First-principles data

At the HSE06 on r2SCAN geometries level, an In atom (with a share of the trapped electrons; neighbours O at 2.18, 2.32 and 2.46 Å; nearest metal Zn at 3.08 Å; 2.35 Å from the defect) at an O vacancy holding two H (charge 0; as one H on metal and a hydroxyl; the missing O was bonded to 3 In; nearest metals In at 2.0 Å, In at 2.1 Å, In at 2.3 Å, Zn at 3.0 Å and Zn at 3.2 Å) in amorphous InGaZnO4 (a-InGaZnO4) (remark: such values missed their lab check, which had only other elements; a learned potential made the glass; it may ionize in a larger cell; includes a lasting rearrangement of the glass) shows a ¹¹⁵In nuclear quadrupole coupling constant (C_Q) of -312 MHz and a quadrupolar asymmetry parameter η_Q of 0.45.